{"formula": "NbNi2Si2", "sg": "I4/mmm, no. 139", "case": "point defect Al_Ni, substituted fraction x = 1/10", "xc": "r²SCAN", "unit cell dimension a [Å]": 3.578, "c-axis length [Å]": 10.10, "average distance from the dopant site to its 4 nearest neighbors [Å]": 2.407, "per-atom volume change ΔV/V_0 [%]": 1.362}
{"formula": "Nb5Si3", "sg": "Fmmm, no. 69", "xc": "r²SCAN", "unit cell dimension a [Å]": 9.308, "cell parameter along the b axis [Å]": 9.319, "c-axis length [Å]": 11.88}
{"formula": "stannite Cu2ZnGeS4", "sg": "I-42m", "case": "Si substituting for Ge, 1 in 5", "xc": "r²SCAN", "unit cell dimension a [Å]": 5.269, "c-axis length [Å]": 10.60, "average distance from the dopant site to its 4 nearest neighbors [Å]": 2.158, "per-atom volume change ΔV/V_0 [%]": -0.658}
{"formula": "Zr2TiGeO8", "sg": "Imm2, no. 44", "xc": "r²SCAN", "unit cell dimension a [Å]": 6.618, "cell parameter along the b axis [Å]": 6.640, "c-axis length [Å]": 6.201}